Computed values

Mg3SSe2 [Cc]; PBEsol; formation energy from the elements -1.3 eV atom⁻¹
Ba4MgIn [No. 123], neutral point defect V_Ba (4-fold site), calculated in a cell of 24 atoms; r2SCAN; average outward relaxation of the first-neighbor shell around the defect -0.372 angstrom; maximum atomic displacement in the host lattice 0.385 angstrom
MnAu4Ag [No. 123]; PBEsol (remark: not the ground state); density of electronic states g(E) within roughly 0.2 eV on either side of the Fermi level 0.382 states/eV per atom; spin polarization ratio near the Fermi energy -22.38 %; elastic stiffness c11 139.6 GPa; elastic stiffness c12 144.5 GPa; elastic stiffness c13 149.1 GPa; elastic stiffness c33 174.8 GPa
MgZrZn2, (110) film, about 12 Å thick; r2SCAN; density of electronic states g(E) within roughly 0.2 eV on either side of the Fermi level 0.486 states/eV per atom
Nb (111) surface [No. 227], 11.0 Å thick; MACE-MPA-0 (machine-learned potential); E_surf 2.0 J m-2 [measured: Nb (Im-3m): mean surface energy = 2.1 J/m² (high temperature, near melting point)]
CdZn5SSe5 [No. 156], point defect In_Zn (site 1 of 5), 1 out of 15; LDA (remark: doubtful: the moment doesn't fit the electron count, so bands are partly filled on this k-mesh); total magnetic moment per cell 0.875 Bohr magnetons; largest atomic spin magnetic moment 0.292 Bohr magnetons
SrRuZnP [P4/nmm], neutral Ru vacancy, 32-atom cell; HSEsol; density of electronic states g(E) within roughly 0.4 eV on either side of the Fermi level 0.355 states/eV per atom
FeF2 [Pbcn], (010) surface, 11.5 Å film; BEEF-vdW (remark: not the ground state; doubtful: it includes the strain energy of another functional's geometry); E_surf 0.7 J m-2
ZnGeAs2 [No. 115], point defect Bi_Ge, 1 out of 8; r2SCAN; cell length a 4.033 angstrom; cell parameter along the c axis 5.693 angstrom; avg. dopant–NN distance (4 neighbors) 2.767 angstrom; lattice volume change on a per-atom basis 2.796 %
FeRh4Si2 [R-3m], (10-11) surface, 10.4 Å film; PBEsol; E_surf 2.3 J m-2
Na3Cu3P2Se4S4 [No. 1]; PBEsol; orientationally averaged effective hole mass (harmonic average) 0.976 mₑ; alloy formation enthalpy from the P1 parent compounds Na3Cu3P2S8 and Na3Cu3P2Se8 0.849 meV atom⁻¹
BiAsS3 [No. 62]; PET-OMat-S (machine-learned potential); formation energy from the elements -0.2 eV atom⁻¹
La2RhCo3As4 [No. 115]; PBEsol; formation energy from the elements -0.9 eV atom⁻¹
Li4Ba3Bi4 [No. 12], point defect Sb_Bi (6-fold site), 1 out of 12; HSE06; density of electronic states g(E) within roughly 0.4 eV on either side of the Fermi level 0.109 states/eV per atom
K2HOBr (010) surface [No. 11], 6.3 Å thick; HISS; theoretical E_g (direct) 5.061 eV
Y8P3Te4Se [No. 166], point defect Zr_Y (next to 3 P and 3 Te), 1 out of 16; r2SCAN+SOC; density of electronic states g(E) within roughly 0.4 eV on either side of the Fermi level 0.363 states/eV per atom
Sn2PbTeO4Br2 [No. 38]; PBEsol; static dielectric constant ε_0 47
BiSb3Se6 (010) surface [No. 11], 8.0 Å thick; HSE06; theoretical E_gap 1.6 eV
Nb5Mo4Al (110) surface [No. 123], 9.1 Å thick; r2SCAN+SOC (remark: doubtful: it includes the strain energy of another functional's geometry); E_surf 2.5 J m-2
TiAu2Sn [No. 123], neutral point defect V_Ti, calculated in a cell of 32 atoms; PBEsol; density of electronic states g(E) within roughly 0.4 eV on either side of the Fermi level 0.683 states/eV per atom
MgZn7O8 [No. 8], neutral point defect V_Zn (site 6 of 7), calculated in a cell of 32 atoms; PBEsol (remark: doubtful: the moment doesn't fit the electron count, so bands are partly filled on this k-mesh); total magnetic moment per cell 1.738 Bohr magnetons; largest atomic spin magnetic moment 0.320 Bohr magnetons
Pt3Pd3GeSi2 [P3], neutral Pt-on-Pd antisite, 27-atom cell, from the pure elements; PBEsol; formation enthalpy 0.3 eV
NbIrB3 [No. 63]; r2SCAN; formation energy from the elements -0.5 eV atom⁻¹
Mg3Pb4S7 [R-3m], neutral Mg vacancy (site 1 of 2), 42-atom cell, from the pure elements; r2SCAN; formation enthalpy 4.2 eV